Calculations on the orthorhombic MgTe₃Zn₂(110) surface (space group Cmc2₁, #36) (12.8 Å thin film) with HISS yield a theoretical minimum direct band gap of 3.238 eV.
Calculations on the (100) surface of Al5P4Sb (space group I-4) (13.3 Å film) with hybrid DFT (HSE06) yield a theoretical minimum direct band gap of 1.661 eV.
Calculations on the (11-20) surface of SrCaCu2P2 (space group P-3m1) (6.0 Å film) with r2SCAN+rVV10 yield a theoretical minimum direct band gap of 0.679 eV.
With v2-sregTM, we obtain for the (110) surface of CuAsO4 (space group I41md) (6.7 Å film) a theoretical minimum direct band gap of 0.500 eV.